Simulation summary

Q: What does rev-vdW-DF2 give for trigonal AlBN2 (P3m1, no. 156)?
A: The cell volume per atom is 8.2 Å3/atom.

Task: estimate the PET-OMAD-S (machine-learned potential) result for hexagonal SnIn2ZnO6 (P-6m2, no. 187) (at 15 gigapascals).
Answer: cell volume per atom 11.7 Å3/atom

Task: estimate the vdW-DF-cx result for hexagonal MoTi3S8 (P-6m2, no. 187).
Answer: formation energy from the elements -1.31 eV per atom

Task: estimate the r2SCAN result for tetragonal Zr2Pb3S7 (I4/mmm, no. 139) (remark: doubtful: it includes the strain energy of another functional's geometry).
Answer: formation energy from the elements -1.05 eV per atom